Computed values

NiFe₃ [P2/m] by MEAM (force field) -> volume per atom 11.6 A^3/atom
B4 MgSe, -2.25% uniaxial strain parallel to [11̄00] by PET-MAD-S 1.6 (machine-learned potential) -> volume per atom 26.2 A^3/atom